First-principles data

[HSE06] tetragonal Sc2Ag3 in I4/mmm: volume = 19.4 Å^3/atom